Computed values

compound & symmetry & system & functional & result \\
\hline
orthorhombic InZr₃B₄ & Pmmm & - & PBEsol & lowest ω_opt(Γ) (< 0 if imaginary) 123.0 1/cm; electron-phonon coupling strength λ 0.375; electron mean free path (EMFP) at room temperature 7.096 nm \\
monoclinic Pt₅Zn & C2/m & - & r²SCAN & lowest ω_opt(Γ) (< 0 if imaginary) 59.12 1/cm \\
chalcopyrite MgSiAs2 & I-42d & +3% biaxial strain in the (001) plane & LDA & lowest ω_opt(Γ) (< 0 if imaginary) 76.06 1/cm \\
TiPd3Zn2 & P4/mmm & - & MACE-MPA-0 (machine-learned potential) & lowest ω_opt(Γ) (< 0 if imaginary) 69.90 1/cm \\
hexagonal ZrScN & P6̄m2 & +0.75% (112̄0) biaxial strain & PET-MAD-S 1.6 (machine-learned potential) & lowest ω_opt(Γ) (< 0 if imaginary) 61.26 1/cm \\
Nb2Ru & P-3m1 & on the lattice of Hf2Ru & PBEsol & lowest ω_opt(Γ) (< 0 if imaginary) 122.8 1/cm \\
tetragonal PdPtFeTa & I4̄m2 & - & PBEsol & lowest ω_opt(Γ) (< 0 if imaginary) 119.9 1/cm \\
tetragonal MgAgCsTe₂ & I4̄m2 & +1.5% [100] uniaxial strain & PBEsol & lowest ω_opt(Γ) (< 0 if imaginary) 43.66 1/cm; average electronic part of the relative permittivity 6.333; zero-frequency electronic refractive index (directional average) 2.517 \\
RuO4 & C2/c & at 1.5 GPa & MACE-MPA-0+D3(BJ) (machine-learned potential) & lowest ω_opt(Γ) (< 0 if imaginary) 42.83 1/cm \\
tetragonal MoGaO₄F & P4/nmm & under an applied pressure of 8 GPa & PBEsol & lowest ω_opt(Γ) (< 0 if imaginary) -131.8 1/cm \\
Sc2Hf2O7 & Fd-3m & - & PBEsol & lowest ω_opt(Γ) (< 0 if imaginary) -139.7 1/cm; average electronic part of the relative permittivity 5.290; zero-frequency electronic refractive index (directional average) 2.300; birefringence Δn (ne − no) 0.000 \\
rhombohedral ReRbCl₆ & R3̄ & +1% (101̄0) biaxial strain & PBEsol & lowest ω_opt(Γ) (< 0 if imaginary) 37.16 1/cm \\
trigonal MoW₂SiC₄ & P3m1 & - & PET-OMat-S (machine-learned potential) & lowest ω_opt(Γ) (< 0 if imaginary) 65.22 1/cm \\
tetragonal AlCd₂NaS₄ & I4̄2m & at the lattice parameters of NaMg₂AlS₄ & PBEsol & lowest ω_opt(Γ) (< 0 if imaginary) 58.92 1/cm; average electronic part of the relative permittivity 5.173; zero-frequency electronic refractive index (directional average) 2.274; birefringence Δn (ne − no) -0.051 \\
rhombohedral SrBa₄Te₅ & R3̄m & +3.6% [0001] uniaxial strain & r²SCAN & lowest ω_opt(Γ) (< 0 if imaginary) 33.44 1/cm \\
orthorhombic Pb₂Zr & Cmcm & - & PBEsol & lowest ω_opt(Γ) (< 0 if imaginary) 44.65 1/cm \\
HfPdZn4 & P6/mmm & - & PBEsol & lowest ω_opt(Γ) (< 0 if imaginary) 66.86 1/cm; phonon-limited basal-plane resistivity at room temperature 19.41 uOhm cm; e-ph resistivity at room temperature (I ∥ c) 13.78 uOhm cm; electron-phonon coupling strength λ 0.295; electron mean free path (EMFP) at room temperature 10.10 nm \\
AgBiOTe & Cmme & at 1.5 GPa & r²SCAN & lowest ω_opt(Γ) (< 0 if imaginary) -29.57 1/cm \\
wurtzite CdO & P6₃mc & +2% [11̄00] uniaxial strain & MACE-MPA-0 (machine-learned potential) & lowest ω_opt(Γ) (< 0 if imaginary) 56.58 1/cm \\
tetragonal GaPdBa & P4/nmm & - & MACE-MPA-0 (machine-learned potential) & lowest ω_opt(Γ) (< 0 if imaginary) 40.54 1/cm \\
tetragonal Cd₂AgBO₄ & I4̄2m & - & PBEsol & lowest ω_opt(Γ) (< 0 if imaginary) 46.12 1/cm \\
trigonal ZrAgRbF₆ & P312 & - & PBEsol & lowest ω_opt(Γ) (< 0 if imaginary) 27.82 1/cm; average electronic part of the relative permittivity 2.132; zero-frequency electronic refractive index (directional average) 1.460; birefringence Δn (ne − no) -0.079 \\
orthorhombic AlMnF₅ & Immm & +2.4% (100) biaxial strain & CHGNet 0.3.0 (machine-learned potential) & lowest ω_opt(Γ) (< 0 if imaginary) 61.94 1/cm \\
rhombohedral Al₃B₂As₅ & R3m & -2.4% (101̄0) biaxial strain & PBEsol & lowest ω_opt(Γ) (< 0 if imaginary) 40.46 1/cm \\
Mg2Hg2SSe3 & P3m1 & - & HISS & lowest ω_opt(Γ) (< 0 if imaginary) 23.44 1/cm \\
trigonal CoFeRe & P3m1 & - & PET-OMat-S (machine-learned potential) & lowest ω_opt(Γ) (< 0 if imaginary) 89.28 1/cm \\
Cr2InB2 & Cmmm & +4.5% uniaxial strain along [010], other dimensions held & SevenNet-l3i5 (machine-learned potential) & lowest ω_opt(Γ) (< 0 if imaginary) 55.33 1/cm \\
cubic antiperovskite SnSr₃O & - & -2.4% (001) biaxial strain & LDA & lowest ω_opt(Γ) (< 0 if imaginary) 81.29 1/cm \\
tetragonal In₄AuCu & P4/mmm & - & HSE06 & lowest ω_opt(Γ) (< 0 if imaginary) 66.28 1/cm \\
monoclinic AlInTe₃ & P2₁/m & [010]–[001] shear strain: +1.2% & MACE-MPA-0+D3(BJ) (machine-learned potential) & lowest ω_opt(Γ) (< 0 if imaginary) 27.28 1/cm \\
tetragonal PdMoNb & P4/nmm & - & r²SCAN & lowest ω_opt(Γ) (< 0 if imaginary) 103.2 1/cm \\
trigonal BaGe₂ & P3̄m1 & - & SevenNet-0 (machine-learned potential) & lowest ω_opt(Γ) (< 0 if imaginary) 60.50 1/cm \\